SnGeO3 (space group R-3), sheet, 1 layer
functional: rVV10
calculated E_gap: 3.3 eV

YTlSeTe (space group P-6m2)
functional: HSEsol
calculated E_gap: 1.4 eV